DFT results

Compound; Space group; Case; Method; Length of the defect's N-O bond [Å]
HfZrO4; Pc, no. 7; Y_Zr–N_O pair, polar orthorhombic phase, Hf and Zr in alternate (001) planes, charge 0, at a 3-fold site of O, C1 symmetry; RPBE at r2SCAN's lattice; 1.554